DFT results

[DFT-PBE] CaMgGe2Si2 in R3m, (11-20) surface, 7.7 Å film: electron affinity (EA) = 3.9 eV
[DFT (LDA)] GaIn2Sb3Te9, ultrathin sheet (remark: doubtful): electron affinity (EA) = 5.1 eV
[DFT-PBEsol] ZnGeN2 in R3m, (11-20) surface, 6.4 Å film: electron affinity (EA) = 5.0 eV
[DFT-PBEsol] CuPt-ordered AsIn2P (11-20), slab thickness = 4.2 Å: electron affinity (EA) = 3.7 eV
[DFT (LDA)] monoclinic HfO2 (001), slab thickness = 7.9 Å: electron affinity (EA) = 3.4 eV [experimental value: HfO2 (phase not stated): electron affinity 2.7 eV]
[PBEsol+D3(BJ)] rhombohedral N2SiZn (11-20) in R3m, slab thickness = 7.6 Å: electron affinity (EA) = 4.4 eV
[DFT (LDA)] tetragonal InSe2Tl (101), slab thickness = 10.4 Å: electron affinity (EA) = 3.7 eV
[rev-vdW-DF2] trigonal GaInSe2 in P-3m1, ultrathin sheet, 3-layer slab (remark: doubtful): electron affinity (EA) = 5.0 eV
[DFT-PBEsol] rhombohedral AlO3Sc (11-20) in R3c, slab thickness = 5.1 Å: electron affinity (EA) = 2.8 eV
[DFT-PBEsol] tetragonal HfSe4Zr (100) in I-4m2, slab thickness = 10.5 Å: electron affinity (EA) = 5.3 eV
[HSE03] rhombohedral Al4GaP5 (11-20) in R3m, slab thickness = 7.7 Å: electron affinity (EA) = 4.2 eV
[BLYP] monoclinic Br2ClCsGe (010) in Cm, slab thickness = 8.0 Å: electron affinity (EA) = 2.7 eV
[rev-vdW-DF2] Zn2SSe in R3m, (11-20) surface, 4.0 Å film: electron affinity (EA) = 3.7 eV
[HSE06@PBE] trigonal AlGa2In3N6 (10-10) in P31m, slab thickness = 15.2 Å: electron affinity (EA) = 4.4 eV
[DFT-PBEsol] HfGeO4 in I41/a, (001) surface, 10.6 Å film: electron affinity (EA) = 4.0 eV
[DFT-PBE] rhombohedral CCaN2 (11-20) in R-3m, slab thickness = 5.6 Å: electron affinity (EA) = 1.7 eV